Computed values

We ran DD-PBE0 on HSE06 geometries on a pair made of an Al dopant on a Zr site and a missing O atom (Al_Zr–V_O) in monoclinic ZrO2 (charge +2, spin 1/2, on the O site with 3 Zr at a mean 2.09 Å, about C1 symmetry, nucleus: Zr with 6 O at 2.02 to 2.22 Å, 2.15 Å from the atom with the most spin) and found that its ⁹¹Zr nuclear quadrupole coupling constant (NQCC) is -67.8 MHz and its integrated spin magnetization in the atom's Voronoi volume is -0.015 electrons.